First-principles data

Crystal	Space group	System	Method	Remark	Electron affinity χ from a semilocal functional [eV]	Semilocal IP [eV]
SrGa₂Sb₂O₇(0001)	R32, no. 155	-	r²SCAN+rVV10	about 1.9 eV more on a face of like energy	1.21	4.74
olivine-type LiMgAsO₄(0 1 0)	-	-	r²SCAN+rVV10	about 0.9 eV less on a face of like energy	2.86	7.40
KInCr₂O₈(0001)	R3̄, no. 148	-	r²SCAN+rVV10	-	4.19	7.14
LaAsO₃(1 1 1̄)	P2₁/m, no. 11	-	r²SCAN+rVV10	-	2.49	5.63
Dy6IrO12	R-3	(0001) surface	r²SCAN+rVV10	4f levels left out	5.21	6.16
wolframite-type ScTaO4	P2/c	(010) surface	r²SCAN+rVV10	-	2.77	7.43
Na₂SrSnSe₄(1 0 0)	I4̄2m, no. 121	-	r²SCAN+rVV10	-	3.92	6.33
MgSnF₆(011̄2)	R3̄, no. 148	-	r²SCAN+rVV10	-	5.07	11.38
Bi2TiO5	Cmc21	(310) surface	r²SCAN+rVV10	-	4.05	7.15
CsHg(NO3)Br2	P63/mmc	(0001) surface	r²SCAN+rVV10	-	2.76	5.98
ZnIn2Se4	I-4	(100) surface	r²SCAN+rVV10	about 0.4 eV less on a face of like energy	5.14	6.61
SrBi2Te4	R-3m	(0001) surface	r²SCAN+rVV10	-	4.35	5.11